DFT results

PBEsol predicts that a manganese-on-aluminum substitution (Mn_Al) in AlN (aluminium nitride) (neutral defect with 4 unpaired electrons) (remark: sensitive to a small gap between the defect's levels) has a Mn–N stretching force constant for the nearest N atom of 9.9 eV/Å² and a Mn–N stretching force constant for the 2nd to 4th nearest N atoms of 5.9 eV/Å².